DFT results

crystal & symmetry & theory & result \\
\hline
Li2MgMnN2 & P4/nmm & r2SCAN & largest atom-resolved magnetic moment 3.45 Bohr magnetons; μ_0M_s 0.00 T; ferromagnetic stabilization energy relative to the lowest competing magnetic order -991 meV per magnetic atom \\
VFeCoO₅ & C2/c, no. 15 & r2SCAN & density ρ 4.27 g/cc; decomposition energy (negative if stable) 30 meV/atom; cohesive energy E_c 5.45 eV atom⁻¹ \\